{"compound": "rhombohedral In2Al3As2Sb3", "space_group": "R3m, no. 160", "method": "DFT-r2SCAN", "atomic volume [Å3/atom]": 29.0}